First-principles data

With DFT-PBEsol, we obtain for a Ru2AcGe2(105) slab (I4/mmm) a work function of 3.5 eV.